1. CsCaN3O6 (R3, No. 146): hybrid DFT (HSE06) computed direct gap Eg,dir 4.825 eV